Calculated properties

1. Mg4Sn3SiN8 (space group P3m1): MACE-MPA-0 (machine-learned potential) elastic-constant Debye temperature T_D 497.7 K
2. Pb4Se3S (space group Pm-3m): PBE elastic-constant Debye temperature T_D 200.9 K